DFT results

Calculations on a neutral Rh-on-In antisite in RhPt5In2 (space group Pbam) (32-atom cell, from the pure elements) with DFT-PBEsol yield a defect formation enthalpy ΔHf of 1.56 eV. Calculations on Zr substituting for Hf in Hf2CrB6 (space group P-31m) (1 in 6) with DFT-PBEsol yield a ΔE_sub of 0.06 eV. With rev-vdW-DF2, we obtain for MgSnIn4Se8 (space group #160) a N(E) within ~0.4 eV of EF of 0.226 states/eV per atom. With r2SCAN+SOC, we obtain for Pt2Al3 (space group #164) a N(E) within ~0.4 eV of EF of 0.177 states/eV per atom. Calculations on Sc replacing Ti (next to 4 Cu and 4 Ru) in Ti4Ru3Cu (space group #47) (1 in 16) with DFT-PBEsol yield a N(E) within ~0.4 eV of EF of 0.609 states/eV per atom. With SevenNet-0 (machine-learned potential), we obtain for the (10-10) Hf2Pd3In surface (space group #164) (12.0 Å film) a surface energy σ of 1.15 J/m2. With N12, we obtain for the (110) surface of RuIr4Co3 (space group P4/mmm) (9.3 Å film) a net magnetic moment μ of 0.49 μB/atom. With DFT-PBEsol, we obtain for the (0 1 0) AuAsTe surface (space group #8) (4.0 Å film) a work function of 3.92 eV.